r2SCAN meta-GGA gives the point defect C_N in aluminum nitride (charge +4, Cs symmetry, local vibrational mode: the only one, mainly a stretch of N-C) a share of the mode's kinetic energy (on the defect's C) of 0.56, a share of the mode's kinetic energy (on an N 1.29 Å from the defect's C) of 0.44 and an angle of the motion from the c axis (for the defect's C) of 31 degrees. r2SCAN meta-GGA predicts that Mg on In's site next to Si on In's site in zinc-blende InP (space group F-43m) (charge 0, Cs symmetry, local vibrational mode: the 5th highest of 12 found about its light atoms) (remark: further local modes may be missing; may lie within the host's longitudinal optical band) has a share of the mode's kinetic energy (on the defect's Mg) of 0.33, a share of the mode's kinetic energy (on a P 2.54 Å from the defect's Mg) of 0.21, a share of the mode's kinetic energy (on a P 2.51 Å from the defect's Mg, the higher in share of 2 such) of 0.11, a share of the mode's kinetic energy (on a P 2.51 Å from the defect's Mg, the lower in share of 2 such) of 0.11 and an angle of the motion from a ⟨100⟩ direction (for the defect's Mg) of 26 degrees. r2SCAN meta-GGA gives B on Ga's site next to Ca on Ga's site in wurtzite GaN (space group P63mc) (charge 0, Cs symmetry, local vibrational mode: the 9th highest of 9, in a phonon gap) a share of the mode's kinetic energy (on an N 1.54 Å from the defect's B, the higher in share of 2 such) of 0.29, a share of the mode's kinetic energy (on an N 1.54 Å from the defect's B, the lower in share of 2 such) of 0.28, a share of the mode's kinetic energy (on the defect's B) of 0.19 and a share of the mode's kinetic energy (on an N 1.44 Å from the defect's B) of 0.06. r2SCAN meta-GGA predicts that a nearest-neighbor Cu_Zn–S_O pair in zinc oxide (charge +2, C1 symmetry, local vibrational mode: the 2nd highest of 3 found about its light atoms, in a phonon gap) has a share of the mode's kinetic energy (on the defect's S) of 0.68, a share of the mode's kinetic energy (on a Zn 2.36 Å from the defect's S) of 0.06, a share of the mode's kinetic energy (on an O 1.66 Å from the defect's S) of 0.06, a share of the mode's kinetic energy (on a Zn 2.38 Å from the defect's S) of 0.04, a share of the mode's kinetic energy (on a nearby Zn, the higher in share of 2 such) of 0.03 and a share of the mode's kinetic energy (on a nearby Zn, the lower in share of 2 such) of 0.02. r2SCAN meta-GGA gives a nearest-neighbor P_Ge–Si_Ge pair in germanium (at the measured lattice, charge +1, C3v symmetry, local vibrational mode: the highest of 3, shared by the defect's Si and P) a share of the mode's kinetic energy (on the defect's Si) of 0.51, a share of the mode's kinetic energy (on the defect's P) of 0.45 and an angle of the motion from a ⟨111⟩ direction (for the defect's Si) of 1 degrees.